When a two-dimensional structure of Ge18S18AsSe17 is calculated with HSE06, the density of states within about 0.4 eV of the Fermi energy is 0.164 states/eV per atom.

When the NiPt6Mn2(010) surface [Fmmm] (11.3 Å thick) is calculated with r2SCAN (remark: not the ground state), the work function is 5.31 eV.

We ran r2SCAN on the Va_O^{0} defect (site 4 of 4) in Mn3TeO8 [P2] (supercell of 24 atoms) (remark: doubtful: the cell's symmetry or starting geometry may have kept it from a lower structure) and found that its density of states within about 0.4 eV of the Fermi energy is 0.188 states/eV per atom, its degree of spin polarisation around EF is 66.34 %, its M_tot per cell is 20.01 Bohr magnetons and its maximum local spin moment is 3.445 Bohr magnetons.

We ran r2SCAN on Y substituting for Sr in SrRh2As2 [P21/c] (1 in 8) and found that its lattice parameter a is 4.224 Å, its length of lattice vector b is 11.19 Å, its c-axis length is 8.435 Å, its mean dopant–neighbour distance over the 17 closest atoms is 3.427 Å and its relative variation of the volume per atom is -1.825 %.

We ran rev-vdW-DF2 on the Va_Te^{0} defect (site 1 of 3) in Mo2WTe6 [P-6m2] (supercell of 36 atoms) and found that its calculated max. energy gap near EF is 0.217 eV and its calculated HOMO-LUMO gap is 0.217 eV.

We ran r2SCAN on Cu3Pd8 [C2/m] and found that its density of states within about 0.4 eV of the Fermi energy is 1.186 states/eV per atom.

We ran r2SCAN on Pd substituting for Ga in Mo2GaC MAX phase [P63/mmc] (1 in 8) and found that its lattice parameter a is 3.041 Å, its c-axis length is 13.23 Å, its mean dopant–neighbour distance over the 12 closest atoms is 2.924 Å and its relative variation of the volume per atom is -0.131 %.

We ran PBEsol on the PdCo2La6(11-20) surface [P-31m] (7.0 Å thick) and found that its work function is 2.72 eV.

We ran PBEsol on Cu5Ag [Cmmm] and found that its ΔHf is 0.06 eV per atom.

We ran r²SCAN+SOC on the Sc2SiTe(10-10) surface [R-3m] (4.5 Å thick) (remark: doubtful: it includes the strain energy of another functional's geometry) and found that its surface energy σ is 1.02 J/m2.

When a (010) slab of HgMgS2 (approximately 9 Å thick, indexed in the ordered unit cell, with Pb on the outermost Hg sites) is calculated with HISS+SOC, the calculated E_gap is 2.53 eV.

When a two-dimensional structure of TaSe2 [Cmce] (3 ML) is calculated with rev-vdW-DF2, the density of states within about 0.2 eV of the Fermi energy is 0.844 states/eV per atom.

We ran HSE06 on AlSiO3 [P-31m] and found that its second-order elastic constant C44 is 64.80 GPa, its Voigt-Reuss-Hill Poisson ratio ν_VRH is 0.257, its polycrystalline P-wave velocity is 9.648 km s⁻¹, its transverse sound velocity vt of the polycrystalline aggregate is 5.519 km s⁻¹ and its elastic Debye temperature θD is 827.7 K.

We ran PBEsol on the B_i^{0} defect in Rh2MnZr [P4/mmm] (supercell of 32 atoms) (remark: not the ground state) and found that its density of states within about 0.4 eV of the Fermi energy is 0.526 states/eV per atom, its degree of spin polarisation around EF is -23.58 %, its M_tot per cell is 34.29 Bohr magnetons and its maximum local spin moment is 3.788 Bohr magnetons.

When PtPd7Mo4 [C2] is calculated with rMS-RPBEl (remark: doubtful: it includes the strain energy of another functional's geometry), the ΔH_mix relative to MoPt2 (Immm) and MoPd2 (Immm) is -6.921 meV atom⁻¹.

When Sc3CuAl2 [P4/mmm] is calculated with r²SCAN-L, the atomic volume is 18.4 Å³ per atom.

We ran HSE06+D3(BJ) on the H_i^{0} defect in PdLi2Br6 [P-31m] (supercell of 27 atoms) (remark: doubtful) and found that its calculated max. energy gap near EF is 0.995 eV.

When the rock-salt NpS(001) surface (8.1 Å thick) is calculated with LDA (remark: doubtful: the cell isn't fully relaxed), the work function is 3.13 eV.

We ran r2SCAN on Ag4In2B2PSe7 [P1] (close pair) and found that its energy change ΔE on forming the pair from isolated defects is 0.013 eV.

When the Va_Ca^{0} defect (site 2 of 2) in CaF2 [P-62m] (supercell of 27 atoms) is calculated with SOGGA, the M_tot per cell is 2 Bohr magnetons and the maximum local spin moment is 0.219 Bohr magnetons.

We ran rVV10 on the Zr_i^{0} defect in Mn2ZrLiSe6 [P-3m1] (30-atom supercell, referenced to the pure elements) and found that its formation energy E_f is -2.00 eV.

We ran mBEEF on Te substituting for Se (site 1 of 3) in TaSn3S4Se4 [Pm] (1 in 8) and found that its density of states within about 0.4 eV of the Fermi energy is 0.233 states/eV per atom.

We ran PBEsol on Fe substituting for Mo in Ti3MoRuCo [P4mm] (1 in 4) and found that its substitution energy is -0.75 eV.

We ran r²SCAN+SOC on the Ti_Sr^{0} defect in Ti3TaSr4O12 [Im-3m] (supercell of 40 atoms) and found that its density of states within about 0.4 eV of the Fermi energy is 0.336 states/eV per atom.